Computed values

[DFT-PBEsol] tetragonal CaBe2Ge2 [P4/nmm]: density of states within about 0.2 eV of the Fermi level = 0.166 states/eV per atom
[DFT-PBEsol] (11-20)-oriented rhombohedral AgAl surface [R-3m], 7.4 Å thick film: density of states within about 0.2 eV of the Fermi level = 0.320 states/eV per atom
[DFT (LDA)] (0001)-oriented hexagonal close-packed ruthenium surface, 4.3 Å thick film: density of states within about 0.2 eV of the Fermi level = 1.289 states/eV per atom
[rSCAN] hexagonal aluminum diboride [P6/mmm]: density of states within about 0.2 eV of the Fermi level = 0.117 states/eV per atom
[RPBE] monoclinic HfNbS4 [P2/m], 2D slab, 1 layer thick: density of states within about 0.2 eV of the Fermi level = 0.410 states/eV per atom
[DFT-PBEsol] (001)-oriented orthorhombic Sr2AuC surface [Cmcm], 12.5 Å thick film: density of states within about 0.2 eV of the Fermi level = 0.883 states/eV per atom
[DFT-PBEsol] monoclinic CoCu [C2/m]: density of states within about 0.2 eV of the Fermi level = 0.840 states/eV per atom, mean Fermi velocity = 3.017 10⁵ m/s, spin polarisation near the Fermi level = -60.61 %, largest spin moment on one atom = 1.531 μB
[RPBE] (111)-oriented α-tungsten surface, 10.1 Å thick film: density of states within about 0.2 eV of the Fermi level = 0.625 states/eV per atom